ωB97M-V//ωB97X-D3(BJ) predicts that the gas-phase ligand-exchange reaction Hf(N(CH3)2)4 + SiCl4 → Hf(N(CH3)2)3Cl + SiCl3N(CH3)2 (remark: not checked against measurements) has a ΔHr(T = 298 K) of -108.1 kJ mol⁻¹, a molar Gibbs energy change on reaction at 100 °C and a pressure of 1 bar of -113.9 kJ mol⁻¹, a molar Gibbs energy change on reaction at 200 °C and a pressure of 1 bar of -115.7 kJ mol⁻¹, a molar Gibbs energy change on reaction at 300 °C and a pressure of 1 bar of -117.4 kJ mol⁻¹ and a molar Gibbs energy change on reaction at 400 °C and a pressure of 1 bar of -119.2 kJ mol⁻¹. r²SCAN gives interstitial Cl diffusion in trigonal Nb2N in P-31m (at rest Cl takes a site of N and pushes that atom out) (remark: not checked against measurements; the lowest interstitial has a host atom off its site, which may take a high barrier to reach; in the undisturbed crystal it would dissolve less, bind to vacancies more strongly and perhaps move faster; the small cell strains the saddle, raising its energy; reaching this path from the most stable site may cost more) a migration barrier for 3D diffusion without ZPE correction of 2.69 eV and a migration energy for three-dimensional diffusion including zero-point energy of 2.68 eV. LAK ΔSCF on r2SCAN geometries predicts that the nearest metal to an H on metal at an O vacancy holding one H (charge +1) in amorphous indium gallium zinc oxide with an atomic ratio of In:Ga:Zn = 4:1:1 (remark: not checked against measurements; a learned potential made the glass; some sites include a lasting rearrangement of the glass) has a 1σ width of the In 3d core-level shift (CLS) distribution for the 14 sites where that species is In of 0.17 eV. binary-encounter-Bethe (BEB) theory on G0W0 levels//ωB97X-D3(BJ) gives gaseous Al(iPr) (name: isopropylaluminium) (remark: not checked against measurements) a total electron ionization cross section at 50 eV of 13.0 Å², a total electron ionization cross section at 70 eV of 13.1 Å², a total electron ionization cross section at 100 eV of 12.3 Å², a total electron ionization cross section at 200 eV of 9.27 Å², a total electron ionization cross section at 500 eV of 5.23 Å² and a total electron ionization cross section at 1000 eV of 3.12 Å². r2SCAN+rVV10 gives the reaction WF6 → WF5* + F* (dissociative adsorption) on bare monoclinic HfO2(-111) (1.31 nm² cell) a Bader charge of the reacting Hf atom at the transition state of 2.76 e, a Bader charge of the reacting O atom at the transition state of -1.08 e, a Bader charge of the reacting W atom at the transition state of 3.38 e and a Bader charge of the reacting F atom at the transition state of -0.74 e. a mean-field microkinetic model on r2SCAN+rVV10//rev-vdW-DF2 (worse than guessing on published processes) predicts that thermal ALD of MoSi2 on Mo/Si-terminated tetragonal MoSi2(110) from MoCl4, then SiH2I2 (doses: 10 Pa for 2 s then 100 Pa for 10 s, with 5 s purges) (remark: this model missed its lab check; some by-products' volatility is assumed; a dose's limit may be the assumed depth at some temperatures; near this end, the outcome rests on a by-product's vapour pressure, which is very unsure) has an ALD process window, max. temperature (50–400 °C scanned) of 400 °C. GGA-PBEsol predicts that the vacancy–Cl complex (v_O–Cl_O) in wurtzite BeO (in the lowest form on its migration path) (remark: a rival form or path lies close; not checked against measurements) has a relaxation volume in charge state +1 with the Fermi level at the valence band maximum of 8.5 Å3 and a relaxation volume for q = +1, EF at the CBM of 16.2 Å3. ωB97M-V//ωB97X-D3(BJ) predicts that the gas-phase dissociative ionization e⁻ + GeH(NMe2) → GeH + NMe2⁺ (rearranged) + 2 e⁻ (remark: not checked against measurements) has a thermochemical threshold Eth(0 K) of 9.02 eV. ωB97X-D3(BJ) predicts that TS(Ta(CH3O)5 + SiH4 → Ta(CH3O)4(SiH3) + CH3OH, gas-phase silylation) (singlet path) has a r_Ta–O (breaking bond) of 2.15 Å, a Ta–O Mayer BO (bond being broken) of 0.50, a r_H–Si (breaking bond) of 1.87 Å, a H–Si Mayer BO (bond being broken) of 0.38, a Ta···Si separation in the nascent bond of 2.94 Å and a Mayer bond index for the forming Ta-Si bond of 0.49. PBE0-D3(BJ)/SMD//B3LYP-D4 gives H3PO4-assisted hydrolysis of the Si–Ge bond in the SiGe cluster model SiH(GeH3)(OH)-GeH3 in aqueous solution (3 further explicit waters, etchant at 1 mol/L, direct path with no adduct) (remark: this method missed its lab check; the change with temperature is unreliable; ωB97M-V's barriers for Ge and SiGe are far above those from measured etch rates) a log10 of the per-bond transition state theory rate in s⁻¹ at 80 °C in 1 M etchant of -2.6 and a log10 of the per-bond transition state theory rate in s⁻¹ at 160 °C in 1 M etchant of -1.7. transition-state theory with Eckart tunneling on PBE0-D3(BJ)//ωB97X-D3(BJ) gives the gas-phase reaction MoCp2 + Si(OH)(CH3)(OSiH3)2 → MoH(OSi(CH3)(OSiH3)2)Cp2 (second reactant: a molecular model of a silanol beside a methyl; surface modeled: a low-k organosilicate) (remark: not checked against measurements; needs a change of spin, so may be far slower; another path, which needs no crossing of spins, may set the rate) a log10 of the HPL rate coefficient (cm³ molecule⁻¹ s⁻¹) on the singlet PES at 100 °C of -20.2, a log10 of the HPL rate coefficient (cm³ molecule⁻¹ s⁻¹) on the singlet PES at 200 °C of -19.7, a log10 of the HPL rate coefficient (cm³ molecule⁻¹ s⁻¹) on the singlet PES at 300 °C of -19.3 and a log10 of the HPL rate coefficient (cm³ molecule⁻¹ s⁻¹) on the singlet PES at 400 °C of -18.9. PBEsol on rescaled r2SCAN geometries gives a substrate-free layer, 2.93 nm thick, parallel to the (010) plane of orthorhombic TiSi2 in Cmcm (21 atomic layers, both faces Si-terminated and cut 1.99 Å above the next Ti layer, 300 K, current along [001]) (remark: not checked against measurements) a ballistic conductance per unit width for a Fermi level shift of -0.2 eV of 17.1 G₀/nm, a ballistic conductance per unit width for a Fermi level shift of -0.1 eV of 16.7 G₀/nm, a ballistic conductance per unit width for a Fermi level shift of +0.1 eV of 16.0 G₀/nm and a ballistic conductance per unit width for a Fermi level shift of +0.2 eV of 15.8 G₀/nm. r2SCAN-D4//ωB97X-D3(BJ) gives the gas-phase protolysis MoCp2Cl2 + HI → MoCp2ClI + HCl (remark: the same calculation in ωB97M-V missed its lab check on transition metals' reaction enthalpies) a ΔHr(T = 298 K) of -15.0 kJ mol⁻¹. DD-r2SCAN gives a Ru atom occupying a Cd lattice site in CdTe (net spin 1 μB at charge +1 and 2 μB at charge 0, in a metastable form at charge 0) (remark: a lower electronic state was found) a mass-weighted displacement ΔQ between charge states +1 and 0 of 8.28 amu^½ Å and a largest shift in atomic position between the relaxed +1 and 0 charge states of 0.23 Å. r2SCAN+rVV10 on rev-vdW-DF2 geometries predicts that an ordered monolayer of the thiol C6H5F9S (R-SH → RS* + H*, R = 1H,1H,2H,2H-perfluorohexyl, H* on a surface anion) on (-111) face of bare monoclinic ZrO2 (2.25 molecules per nm², 1 per cell) (remark: not checked against measurements) has a reaction energy per molecule relative to the uncoated surface and gas-phase molecules (negative = favorable) of -2.21 eV. r2SCAN-D4/SMD//B3LYP-D4 with no outer waters gives the aqueous conversion of [Cd(C3H4N2)2(H2O)4]²⁺ (octahedral, singlet, ligand bound by 2 ring N, protonated at ring N ×2) to [Cd(C3H4N2)2(H2O)5]²⁺ (pentagonal bipyramidal, singlet, ligand bound by 2 ring N, protonated at ring N ×2) (balanced by liquid water; ligand, in any protonation state: pyrazole) (remark: not checked against measurements) a standard Gibbs free energy change at 25 °C of 5.1 kJ mol⁻¹. PBE0-D3(BJ)/SMD//B3LYP-D4 gives OH⁻-mediated Si–N bond breaking in the SiF3-N(SiH3)2 cluster model of silicon nitride in water (6 further explicit waters, etchant at 1 mol/L, a second alternative to the lowest path found, associative path) (remark: this method missed its lab check; rough, as a constrained structure stands in for a saddle; ωB97M-V's Si-N barriers are far below those from measured etch rates) a Gibbs free energy of activation ΔG‡ at 25 °C for the greatest climb from the reactants or any previously reached minimum of 73.5 kJ mol⁻¹. ωB97M-V/SMD//B3LYP-D4 gives GeH3-H Ge-H oxidation by H2O2 with HF, aqueous (3 further explicit waters, etchant at 1 mol/L, its parts already together, one-step oxidation) (remark: this method missed its lab check; probably too high, as this functional overestimates saddles with a long O-O bond) an electronic energy of the transition state relative to the separated reactants (Ge-O forms, H-O forms, Ge-H breaks and O-O breaks) of 127.8 kJ/mol. HSE gives F on O's site next to a vacancy of Mg in MgO in Fm-3m (charge +2, spin 3/2, about C2v symmetry, nucleus: F with 5 Mg at 2.09 to 2.18 Å, part of the defect, 3.05 Å from the atom with the most spin) (remark: HSE06, which gave the structure, may spread the hole too far) a spin density integrated over the atom's Voronoi cell of 0.000 electrons and a site-projected net spin of p character (PAW sphere) of 0.001 electrons. ωB97X-D3(BJ) gives the transition state for the gas-phase protolysis reaction InH2F + H2 → InH3 + HF (singlet path) a H···F separation in the nascent bond of 1.19 Å and a Mayer bond index for the forming H-F bond of 0.39. rev-vdW-DF2 predicts that the reaction Pt(acac)2(g) + 3/4 (CH3)3CNH2(g) → Pt(s) + 7/4 Hacac(g) + 3/4 CH3C(CH2)NH2(g) + 3/4 C2H4(g) + 1/2 CO(g) (Hacac: acetylacetone (enol), acac: acetylacetonate) (remark: this method missed its lab check, putting depositions too far uphill) has a ZPE-uncorrected reaction energy (electronic energies only) of 0.64 eV, a reaction Gibbs energy at 200 °C with all gaseous species at partial pressures of 1 bar of -1.25 eV, a reaction Gibbs energy at 300 °C with all gaseous species at partial pressures of 1 bar of -1.60 eV and a reaction Gibbs energy at 400 °C with all gaseous species at partial pressures of 1 bar of -1.95 eV. r2SCAN molecular dynamics gives the recoil ejection of H from the surface of (110) surface of molybdenum, initially bare, with 1.2 hydrogen atoms added per square nanometer (kick along the outward normal to the H atom, which has 3 H-Mo bonds to the surface and is outermost, 0.84 nm² cell at 0 K, one trajectory after a recoil of 3.258 eV) a surface-normal KE of H (t = 2.21 fs) of 2.76 eV, a surface-normal KE of H (t = 4.76 fs) of 1.78 eV, a surface-normal KE of H (t = 7.48 fs) of 0.99 eV, a surface-normal KE of H (t = 12.16 fs) of 0.43 eV and a surface-normal KE of H (t = 18.98 fs) of 0.21 eV. a mean-field microkinetic model on rev-vdW-DF2 (worse than guessing on published processes) gives thermal ALD of Ni2Al3 on Al-terminated Ni2Al3(10-11) from NiCp2, then Al(CH3CH(CH2)CH3)3 (doses: 10 Pa for 2 s then 100 Pa for 10 s, with 5 s purges) (remark: this model missed its lab check; the model has no sink for the precursor's carbon, so any that stays limits growth; the cycles deposit an excess of the co-reactant's metal, off the film's composition, with solid Al4C3 favoured; the co-reactant alone keeps depositing its own metal; not yet steady) a net Al growth per cycle at 200 °C of 9500 atoms/nm² and a net Ni growth per cycle at 200 °C of 0.17 atoms/nm². r2SCAN+rVV10 predicts that Zn-Hf co-doped h-BN-like AlN (16.7% Zn, 16.7% Hf of cation sites), constrained to be planar (clamped to the wurtzite phase's (0001) plane at -2% biaxial strain, one quasi-random Al32Zn8Hf8N48 cell) (remark: not checked against measurements) has a total energy difference with respect to the wurtzite-phase film of 455.2 meV per formula unit.